DFT results

1. Hf on Pd's site in amorphous Pd80Si20, mean over sites: RPBE on r²SCAN geometries (remark: not checked against measurements; a learned potential made the glass; sites were chosen for an easy hop of the host's atom) barrier to jump into a neighbouring Pd vacancy 0.44 eV
2. substitutional Ta on the Pd site in amorphous Pd80Si20, mean over sites: DFT-r2SCAN (remark: not checked against measurements; a learned potential made the glass; sites were chosen for an easy hop of the host's atom) barrier to jump into a neighbouring Pd vacancy 0.49 eV
3. substitutional Ag on the Pd site in amorphous Pd80Si20, mean over sites: PBEsol on r²SCAN geometries (remark: not checked against measurements; a learned potential made the glass; only 2 sites gave a value; sites were chosen for an easy hop of the host's atom) barrier to jump into a neighbouring Pd vacancy 0.27 eV